Calculated properties

We ran DFT (PBE) on the scandium tantalum oxide ScTaO4 [P-4m2, #115] and found that its density ρ is 7.428 g/cm^3, its avg. NN distance rNN is 2.019 angstrom, its cell length a is 3.514 angstrom, its lattice parameter c is 5.247 angstrom and its average Sc-site bond length (4 nearest neighbors) is 2.058 angstrom.